First-principles data

BaSn2O3 (Cmcm) by GGA-PBEsol -> average electron effective mass 0.19 mₑ
AlAsS4 (I-4, no. 82) by HSE06 hybrid DFT -> average electron effective mass 0.78 mₑ
ordered Cu2MgSi0.5Ge0.5Se3.5S0.5 (Pm, no. 6) by GGA-PBEsol -> average electron effective mass 0.09 mₑ
MgBi2Te4 (R-3m), sheet, 2 layers by HISS (remark: doubtful) -> average electron effective mass 0.12 mₑ
magnesium tantalum nitride (Mg2TaN3) (C2/m, no. 12) by optPBE-vdW -> average electron effective mass 0.41 mₑ
Sr2GeSe4 (Ama2, no. 40) by GGA-PBEsol -> average electron effective mass 0.41 mₑ
CuP2BiSe6 (R-3, no. 148) by vdW-DF-cx -> average electron effective mass 0.20 mₑ
strontium lead oxide (Sr3Pb5O8) (Cm, no. 8) by r2SCAN+rVV10 -> average electron effective mass 0.38 mₑ
Mo3S3SeTe2 (Cm, no. 8) by DFT-LDA -> average electron effective mass 0.70 mₑ
Ba2SiS4 (Ama2) by SCAN -> average electron effective mass 0.89 mₑ
TeAsCl (P63mc, no. 186), sheet, layer count 2 by HISS -> average electron effective mass 0.20 mₑ
SrS2O6 (strontium dithionate) (R3, no. 146) by r2SCAN+D3(BJ) (remark: doubtful: two programs disagree under rVV10) -> average electron effective mass 0.92 mₑ
SiGeS4 (P21) by DFT-LDA -> average electron effective mass 0.79 mₑ
lithium manganese chloride (LiMnCl3) (R-3, no. 148) by WC -> average electron effective mass 2.49 mₑ
HMgOF (Pmn21, no. 31) by HSE06 hybrid DFT -> average electron effective mass 0.47 mₑ
Rb2GeClI3 (Immm) by GGA-PBEsol -> average electron effective mass 0.12 mₑ